## strontium manganese nitride (Sr3MnN3) (P63/m, hexagonal)
r2SCAN results
mean Sr Bader volume: 19.7 Å³
mean Mn Bader volume: 14.9 Å³
mean N Bader volume: 18.6 Å³

## IrTa(PO4)3 (P1, triclinic)
r2SCAN results
shear modulus G: 43.4 GPa
modulus of elasticity: 106 GPa
Poisson ratio: 0.22
ρ: 4.80 g/cm^3
K: 64.0 GPa
universal elastic anisotropy (A_U): 0.77

## Fr2(NH3)H2 (Cm, monoclinic)
r2SCAN results
average electron effective mass: 0.99 mₑ

## RbNpS2 (R-3m)
r²SCAN+rVV10 results
electron effective mass for density of states calculations: 0.77 mₑ
effective density of states for electrons at room temperature: 1.7e+19 cm^-3
energy difference from the first conduction band to the next with the same spin: 0.64 eV
opposite-spin CB edge relative to the overall CB minimum: 0.47 eV
m_h*: 1.1 mₑ
DOS effective mass m*_DOS (holes): 1.5 mₑ

## potassium thallium zinc chloride (KTlZnCl6) (P312, trigonal)
r²SCAN+rVV10 results
nearest-neighbour Zn–Cl distance: 2.46 Å
nearest-neighbour Tl–Cl distance: 2.60 Å
nearest-neighbour K–Cl distance: 3.08 Å

## B2 osmium monosilicide
r2SCAN results
colour parameter L*: 65
a* (CIELAB colour): -4
colour coordinate b*: -9
CIELAB chroma: 10

## Ti4Co2Pt3 intermetallic (P-3m1, trigonal)
r2SCAN results
optical absorption per unit volume of a small spherical particle in water between 400 and 700 nm: 9.5 μm²/μm³
optical absorption per unit volume of a small spherical particle in water between 700 and 1350 nm: 4.2 μm²/μm³

## CaAu2GaAl intermetallic (I-4m2, tetragonal)
r2SCAN results
absorptive part of the interband relative permittivity at 0.5 eV: 63
absorptive part of the interband relative permittivity at 0.75 eV: 26
absorptive part of the interband relative permittivity at 1 eV: 22
absorptive part of the interband relative permittivity at 1.25 eV: 26
absorptive part of the interband relative permittivity at 1.5 eV: 21
absorptive part of the interband relative permittivity at 2 eV: 13

## rubidium lead yttrium chloride (RbPbYCl6) (P-31c, trigonal)
r²SCAN shifted to the HSE06 gap + spin-orbit coupling results
absorption threshold for vertical transitions at α = 1 μm⁻¹: 4.78 eV
computed absorption onset energy minus bandgap: 0.05 eV
absorption threshold for vertical transitions at α = 10 μm⁻¹: 4.78 eV
α_direct at λ = 589 nm: 0.00 per μm
maximum theoretical PV efficiency for a 0.5-micrometer-thick absorber (direct absorption only): 0.0 %

## thallium gadolinium zinc sulfide (TlGdZnS3) (Cmcm, orthorhombic)
r²SCAN+rVV10 shifted to the HSE06 gap results
index of refraction for a-polarized light (589 nm): 2.67
refractive index along the b axis at 589 nm: 2.60
index of refraction for c-polarized light (589 nm): 2.61

## Sr2Zn3Al intermetallic (Fmmm, orthorhombic)
r2SCAN results
mean Bader charge on strontium atoms: 1.35 e
mean Bader charge on zinc atoms: -0.83 e
mean Bader charge on aluminum atoms: -0.20 e

## GdYO2(OH)2 (Pm, monoclinic)
r2SCAN results
2p orbital population per O atom (occupied states): 4.9
DOS-weighted average of E − E_VBM over occupied O 2p states: -2.09 eV
1s orbital population per H atom (occupied states): 0.3
DOS-weighted average of E − E_VBM over occupied H 1s states: -5.81 eV